Computed values

wurtzite ZnO (P6₃mc), Pd at the Zn position, overall spin moment 2 μB when the defect charge is 0, 1 μB when it is -1 by DD-r2SCAN → acceptor ionization energy (0/-) 2.94 eV, charge-state transition level (0/-) under the CBM 0.41 eV
Al₃Sc (Pm3̄m), freestanding 1.18 nm thick membrane with (111) surface orientation, made, 5 atomic planes, ordered array of 3.5 H adatoms per nm² on the upper surface by RPBE on rescaled r2SCAN geometries → DOS at EF per conductor atom 0.379 states/(eV atom)
clean (001) face of TiSi₂ in the C54 structure, surface Ti atom (bonded to 8 Si, and to O of the adsorbate; level with the adsorbate-free surface's top heavy atom) beside intact adsorbed H2O2, 0.64 nm⁻² coverage by r2SCAN+rVV10 (remark: the thin slab distorts; the surface is metastable, as it has a lower form; at best metastable, as a reacted form is lower) → length of the shortest titanium–silicon bond 2.56 Å, maximum bond distance r_max(Ti–Si) 2.91 Å, interatomic distance of the Ti-O bond (substrate to adsorbate) 2.14 Å
a-In-Ga-O (cation ratio In:Ga = 1:1), O atom (bonded to 3 In and 1 Ga; 2.96 Å from the defect) at interstitial H (charge +1; as a hydroxyl; nearest metals In at 2.7 Å, In at 2.7 Å, In at 2.9 Å, Ga at 2.9 Å and In at 3.0 Å) by LAK on r2SCAN geometries (remark: such values missed their lab check; a learned potential made the glass) → ¹⁷O C_Q 1.23 MHz
amorphous Si3N4 with 4.3 NH2 and 4.3 NH per nm², full inhibitor layer of ethanol (bound by EtOH → C2H5O* + H*, opening a bond of the surface), 1.16 nm² cell, 1.7 molecules per nm² by ωB97M-V//r2SCAN+rVV10 (remark: r2SCAN+rVV10 missed its lab check on layers' densities and losses; one more molecule would fit; one patch of a glass that a learned potential made; sensitive to the site; the slab has a lower form; this layer may not form) → average ΔE of reaction per molecule -1.70 eV, reaction energy of re-inserting the least stable molecule into the layer -1.61 eV
6-atom Mo cluster on bare Si0.5Ge0.5(100), with buckled dimers (p(2×2)) by r2SCAN+rVV10 (remark: this method missed its lab check; reactions weren't searched for, so a lower one may exist) → ΔE (surface-bond-breaking vs lowest-energy intact configuration) -0.67 eV
elementary step cyclo[CH₂CH₂CH₂CH₂CH₂CH]* → cyclo[CH₂CH₂CH₂CH₂CHCH]* + H* on the Ru(101̄1) surface by r2SCAN+rVV10//rev-vdW-DF2 (remark: the same calculation in rev-vdW-DF2 missed its lab check) → barrier height from the adsorbed reactant to the transition state 0.30 eV
CaF2-type CoSi₂, complex formed by Ru at the Co position and a Co vacancy, at the energy minimum of the migration path by r2SCAN (remark: a rival form or path lies close; not checked against measurements) → trace of the relaxation volume tensor 1.7 Å^3
wurtzite GaN with 8.33% Gd on the cation sublattice, (0001)-oriented film at -2% biaxial strain, single Ga₄₄Gd₄N₄₈ special quasirandom structure by r2SCAN+rVV10 (remark: not checked against measurements) → basal-plane static dielectric constant at fixed strain 9.78, static dielectric constant along c at fixed strain 11.21
Al(C₂H₅)Cl₂ on Al-terminated Al₃Ti(110) by RPBE//rev-vdW-DF2 (remark: the same calculation in rev-vdW-DF2 missed its lab check) → binding energy to the surface (negative if bound) -0.87 eV, formation energy relative to Al(s), CH₄(g), HCl(g) and H₂(g) -1.36 eV
diamond cubic Si, complex formed by substitutional Ga and interstitial C, overall spin moment 0 μB when the defect charge is +1, 1 μB when it is 0, metastable arrangement when it is +1 by HSE06 + one-dimensional multiphonon theory (remark: one charge would lose its carrier to a band; such values missed their lab check badly, and real capture can be far faster) → direct MPE hole capture cross section at room temperature (initial charge 0) 2.9e-17 cm², direct MPE hole capture cross section at 150 K (initial charge 0) 5.1e-18 cm², direct MPE hole capture cross section at 450 K (initial charge 0) 4.6e-17 cm², direct multiphonon rate coefficient for hole capture at room temperature into the defect with initial charge q = 0 4.5e-10 cm³/s, thermal activation energy of σp near 300 K, hole capture by the defect in charge state 0 0.04 eV
4H-SiC, interstitial Rh, overall spin moment 1 μB when the defect charge is +2, 2 μB when it is +1 by r2SCAN (remark: the spin is unsure; such values missed their lab check) → relaxation energy in charge state +2, from the equilibrium geometry of charge state +1 0.40 eV, electron–phonon coupling strength (Huang–Rhys factor) in charge state +2, from the geometry of charge state +1 7.7, ħΩ (charge +2, +2/+1 configuration coordinate) 45 meV, relaxation energy in charge state +1, from the equilibrium geometry of charge state +2 0.37 eV, electron–phonon coupling strength (Huang–Rhys factor) in charge state +1, from the geometry of charge state +2 7.6, ħΩ (charge +1, +2/+1 configuration coordinate) 41 meV
single oxygen vacancy flanked by 2 N that substitute for 2 O, near the interface of amorphous HfO₂ on amorphous In₂O₃, 0.6 Å deep in a-In₂O₃, measured from interface 1 by HSE06 (remark: one site in one model; the defect moves or rebonds away from this site) → spin-only total magnetic moment of the supercell, charge state +3 1 μ_B, Hirshfeld spin population of the most spin-polarized atom, N, charge state +3 0.49 μ_B
amorphous Al₂O₃ with 7.2 OH/nm², reaction O-H* + MoOCl4 → O-MoOCl3* + HCl at a full inhibitor layer of ethanol (bound by EtOH + OH* → C2H5O* + H2O; 5.4 per nm²), A = 1.11 nm², P = 10 Pa by transition-state theory on HSE06-D3(BJ)//r2SCAN+rVV10 (remark: not checked against measurements; an unconfirmed saddle; one patch of a glass that a learned potential made; the separated products may be too high; the slab has a lower form; with estimated vibrations) → log10 of net reaction events per site per second at 250 °C, disregarding competing reactions 0.6, log10 of net reaction events per site per second at 400 °C, disregarding competing reactions 0.5, log10 of net reaction events per site per second at 550 °C, disregarding competing reactions 0.4
RuAl (CsCl prototype), Σ3 (112)[11̄0] symmetric tilt grain boundary, Ag on Ru site, Ru substitutional site, 1.3 Å off the boundary plane, 1 solute/0.87 nm² by r2SCAN (remark: not checked against measurements; the host has moments that may be an artifact) → segregation energy relative to a substitutional site in bulk RuAl (negative = favorable segregation) -0.01 eV
AlN(0001) with 0.75 ML NH₂ + 0.25 ML NH₃ on the surface Al atoms, reaction Ru(chd)(CO)3 → Ru(chd)(CO)2* + CO (Ru(chd)(CO)3 = tricarbonyl(1,3-cyclohexadiene)ruthenium), A = 1.00 nm², P = 10 Pa by transition-state theory on optB88-vdW//r2SCAN+rVV10 (remark: r2SCAN+rVV10 missed its lab check on sticking probabilities; the polar slab has an unscreened field) → log10 of net reaction events per site per second at 150 °C, disregarding competing reactions -16.2, log10 of net reaction events per site per second at 250 °C, disregarding competing reactions -13.1, log10 of net reaction events per site per second at 350 °C, disregarding competing reactions -11.0, log10 of net reaction events per site per second at 450 °C, disregarding competing reactions -9.5
oxygen-vacancy–nitrogen complex near the interface of an amorphous Al₂O₃ film on amorphous InGaZnO₄, 0.2 Å deep in a-InGaZnO₄, measured from interface 1 by HSE06 (remark: one site in one model; this method missed its lab check) → A_iso(14N) of the atom with the highest spin population, q = +2 34.9 MHz
amorphous InGaZnO₄ quenched at 270 K/ps, O atom (neighbours Zn at 1.89 Å (which has 4 O), Zn at 1.94 Å (4 O), Zn at 2.12 Å (5 O), In at 2.14 Å (5 O)), non-defective cell, melt-quench realization 4, spectrum broadened by 1 eV, photon energies calibrated using the experimental ZnO peak by r2SCAN with half a core hole (remark: such values missed their lab check; a learned potential made the glass) → onset energy of the oxygen K-edge NEXAFS spectrum at the 0.25 Mb level 531.49 eV, O K-edge XAS centroid (528–548 eV) 538.95 eV, O K-edge XAS peak position (1st of 2 peaks) 533.8 eV, hν at the 2nd of 2 O K-edge absorption maxima 539.2 eV
Rb₃Cu₈Se₆ (C2/m), r2SCAN-optimized geometry with lattice parameters b < c < a by PBEsol + Boltzmann transport with a constant mean free path (remark: not checked against measurements) → relative resistivity change in a transverse magnetic field (orbital effect, averaged over three axes, B times mean free path of 100 T nm) 2.5 %, relative resistivity change in a transverse magnetic field (orbital effect, averaged over three axes, B times mean free path of 1000 T nm) 60 %, relative resistivity change from orbital motion in a longitudinal magnetic field, averaged over three axes at Bℓ = 100 T nm 2.0 %, relative resistivity change from orbital motion in a longitudinal magnetic field, averaged over three axes at Bℓ = 1000 T nm 42 %
In-doped monoclinic Hf₀.₅Zr₀.₅O₂ (P21/c) with In on 18.8% of cation sites and charge-compensating vacancies on 4.69% of O sites, unstressed, disorder represented by a single Hf₁₃Zr₁₃In₆O₆₁ quasirandom cell by LDA (remark: not checked against measurements) → calculated band gap (counting any defect levels) 3.43 eV
single Bi atom on freestanding 1H-MoSe₂ monolayer with one Se vacancy in the top Se layer by rev-vdW-DF2 on r2SCAN+rVV10 geometries (remark: not checked against measurements; the saddle is unconfirmed) → through-sheet diffusion barrier from above, starting at the landing site 6.75 eV, permeation barrier through the sheet from the lower side, relative to the adsorption site where the atom lands 3.84 eV
polar orthorhombic (Pca21) HfO2 with Al on 12.5% of the cation sites and Nb on 12.5% of the cation sites, stress-free, one quasi-random Hf24Al4Nb4O64 cell, single domain, axis 1 the long one and 3 along the polarization as counted from fluorite by LDA (remark: not checked against measurements) → piezoelectric strain coefficient d33,f of a laterally clamped film, along c -4.14 pm/V
monoclinic (P21/c) Hf0.5Zr0.5O2, clamped to the polar phase's (111) plane at -1% biaxial strain, in its own lowest orientation, one quasi-random Hf16Zr16O64 cell by r2SCAN+rVV10 (remark: the monoclinic phase is strongly distorted) → average volume per cation 34.90 Å^3, mean of the two in-plane normal stresses (positive in tension) 0.1 GPa
gaseous CH3CHF, name: 1-fluoroethyl radical by ωB97X-D3(BJ) → length of the C–F bond 1.351 Å, C–C separation 1.480 Å, minimum bond length d_min(C–H) 1.086 Å, max. C-H bond distance 1.100 Å
Ni adatom on free-standing monolayer 2H-MoSe₂ by rev-vdW-DF2 (remark: not checked against measurements) → binding energy of the free neutral atom to the sheet (positive if bound) 3.02 eV
gaseous GeMe2Et, name: ethyldimethylgermanium by ωB97M-V//ωB97X-D3(BJ) → Ge(4p) character of the attached electron's orbital at the anion's equilibrium geometry 56 %, Ge(4s) character of the attached electron's orbital at the anion's equilibrium geometry 19 %, C(2p) character of the attached electron's orbital at the anion's equilibrium geometry 11 %, H(1s) character of the attached electron's orbital at the anion's equilibrium geometry 8 %, root-mean-square radius of the excess electron's orbital at the optimized anion geometry 2.0 Å
monoclinic ZrO2 (P21/c), interstitial Zr, charge +3, spin 1/2, about C1 symmetry, nucleus: Zr with 7 O at 2.03 to 2.38 Å and 1 Zr at 2.57 Å, part of the defect and with the most spin by HSE06 → spin-up minus spin-down electron count in the atom's Voronoi cell 0.371 electrons, s-projected spin magnetization within the atom's PAW sphere 0.030 electrons, PAW-sphere p spin population of the atom 0.004 electrons, d-orbital spin population in the atom's PAW sphere 0.282 electrons, atomic f spin population ρf (PAW sphere) 0.002 electrons
zinc-blende GaAs, interstitial Zn, q = +2 by HSE06 (partly with r2SCAN force constants) + T-matrix (remark: not checked against measurements; the defect's scattering is probably a little low; a weak resonance can come from the cell's size) → phonon frequency at the scattering resonance 3.7 THz
gaseous TeF4⁻, doublet, anion of: tellurium tetrafluoride by ωB97X-D3(BJ) → zero-point energy correction 0.164 eV, ω_min (harmonic) 97 1/cm, highest harmonic frequency 514 1/cm
InP (F-43m), perfect screw dislocation, Burgers vector 1/2⟨110⟩, line along ⟨110⟩, core structure: glide set, reconstructed with a double period, dipole array with cores 20 Å apart by r2SCAN (remark: not checked against measurements) → minimum In-P bond length in the core 2.52 Å, max. In-P bond length (dislocation core) 2.69 Å, homonuclear P-P bond length at the core 2.26 Å, homonuclear In-In bond length at the core 2.95 Å
a-In-Zn-O (cation ratio In:Zn = 1:1), O atom (bonded to 2 In and 2 Zn at 1.93 to 2.14 Å), quenched sample no. 2, free of defects by r2SCAN (remark: such values missed their lab check; a learned potential made the glass) → ¹⁷O C_Q -1.81 MHz, asymmetry ηQ of the quadrupole coupling tensor 0.87
aqueous reaction H3PO4 + Zn(OH)(OGa(OH)2(H2O))(H2O)2 → Zn(OH)(OP(O)(OH)2)(H2O)2 + Ga(OH)3(H2O), undissociated species, c = 1 mol/L, pure H2O as implicit solvent only by LC-ωPBE-D3(BJ)/SMD//B3LYP-D4 (remark: checked against only a few measurements) → reaction free energy at 25 °C -9.7 kJ mol⁻¹